According to WC, the (010) surface of CsCNSe (space group Pnma) (12.7 Å film) has an ionization potential of 5.07 eV.

At the LDA level, PtW (space group Amm2, #38) shows a density of states within about 0.4 eV of the Fermi level of 0.611 states/eV per atom.

At the PBEsol level, FTl (space group Pmmn, #59) (remark: doubtful: it relaxed to a cell whose proportions differ from the given one's by over 8%) shows a calculated band gap of 2.05 eV.

According to r2SCAN+rVV10, NiTi<sub>3</sub> (space group Pm-3n, #223) has a density of states within about 0.4 eV of the Fermi level of 1.212 states/eV per atom.

According to r2SCAN+SOC, the (110) surface plane of CuInSn<sub>2</sub> (space group P4/mmm, #123) (11.3 Å thick film) has a work function of 4.17 eV.

At the PET-OMat-S (machine-learned potential) level, a neutral Ni-on-Al antisite (8-fold site) in AgAl<sub>8</sub>Ni<sub>6</sub>Pt (space group Cmmm, #65) (32-site supercell, all Δμ = 0 relative to the elemental phases) shows a defect formation energy of 1.03 eV.

At the r²SCAN level, a neutral Se-on-Na antisite in NaPoSe2 (space group I41/amd) (32-atom cell) (remark: doubtful) shows a density of states within about 0.4 eV of the Fermi level of 0.235 states/eV per atom.

According to PBEsol, the (010) surface plane of Al<sub>5</sub>Ti (space group Cmmm, #65) (12.5 Å thick film) has a work function of 4.33 eV.

According to PBEsol, CdRh4Zn2Ge (space group P4/mmm) has a density of states within about 0.4 eV of the Fermi level of 0.371 states/eV per atom.

At the BEEF-vdW level, a La atom occupying a Sr lattice site in IN<sub>2</sub>Sr<sub>2</sub> (space group P-1, #2) (on 1 of 12 sublattice sites) shows a density of states within about 0.4 eV of the Fermi level of 0.392 states/eV per atom.

At the r²SCAN level, the (010) surface of MnRh6Al5 (space group Cmmm) (18.9 Å film) shows a surface energy of 2.18 J/m².

At the HSE06 level, Ag<sub>2</sub>Ga<sub>3</sub>Sn<sub>3</sub> (space group C222, #21) (remark: doubtful: it relaxed to a cell whose proportions differ from the given one's by over 8%) shows a density of states within about 0.4 eV of the Fermi level of 0.343 states/eV per atom.

At the r²SCAN level, RhPt4 (space group I4/m) shows a density of 19.53 g/cm³, a mean distance to the nearest neighbour of 2.759 Å, a lattice constant a of 6.194 Å, a lattice constant c of 3.915 Å and a mean distance from Pt to its 12 nearest neighbours of 2.771 Å.

At the r2SCAN+D3(BJ)-ATM level, Al<sub>3</sub>LaO<sub>6</sub> (space group C2/c, #15) shows an energy of formation of -3.38 eV per atom.

At the MGGAC level, the (11-20) surface of Ti6NO2 (space group P-31m) (10.2 Å film) shows a density of states within about 0.2 eV of the Fermi level of 0.946 states/eV per atom.

At the PBEsol level, the (110) surface plane of CoFeNi<sub>4</sub>Pt<sub>4</sub> (space group P4mm, #99) (5.6 Å thick film) shows a density of states within about 0.2 eV of the Fermi level of 1.410 states/eV per atom, a spin polarisation near the Fermi level of -45.84 % and a largest spin moment on one atom of 3.016 μB.